DFT results

the learned potential PET-MAD, at its own relaxed structure and not DFT's gives Li2Cu6S5 (R-3m) an equilibrium volume predicted by a machine-learned interatomic potential of 15.36 Å^3/atom, a MLIP formation energy (MLIP-relaxed structures) of -0.487 eV/atom and an energy relative to competing phases from a machine-learning potential at its own optimized geometries of 61 meV atom⁻¹.